Simulation summary

Task: estimate the r2SCAN ΔSCF on r2SCAN+rVV10 geometries result for an N atom (bonded to 2 H and C, and to Mo of the surface; donating an H bond to O) of intact adsorbed (3-aminopropyl)triethoxysilane on clean Mo(110) surface (coverage 0.65 × 10¹⁴ cm⁻²) (remark: not checked against measurements).
Answer: core-level N 1s binding-energy shift (relative to N bonded to 2 H and C in gaseous APTES, after adding the adsorbate-free surface's work function) 0.22 eV, initial-state part of the N 1s shift (relative to N bonded to 2 H and C in gaseous APTES, after adding the adsorbate-free surface's work function) 3.04 eV and final-state (screening) part of the N 1s shift (relative to N bonded to 2 H and C in gaseous APTES, after adding the adsorbate-free surface's work function) -2.82 eV